Calculated properties

gallium vacancy near the interface of Al₂O₃ with the As-terminated (001) surface of In₀.₅Ga₀.₅As, interface 1 (Al₂O₃ on the upper As-terminated (001) face of In₀.₅Ga₀.₅As), 2.4 Å into In₀.₅Ga₀.₅As, bonded to 4 As | r2SCAN (remark: one site in one model; one charge is only metastable; includes a wider rearrangement of the stack; not converged with the cell's size; the same calculation in HSE06 missed its lab check) | Fermi level position above the In₀.₅Ga₀.₅As VBM where the stable charge state changes between -1 and -3: 0.52 eV
an In vacancy near the interface of pseudomorphic In0.5Ga0.5As on InP(001), 0.8 Å into the InP from interface 1, at a site bonded to 2 As + 2 P | TASK (remark: one site in one model; a metastable level in HSE06; the defect moves or rebonds away from this site; not converged with the cell's size; the same calculation in HSE06 missed its lab check) | Fermi level position above the In₀.₅Ga₀.₅As VBM where the stable charge state changes between +1 and 0: 0.62 eV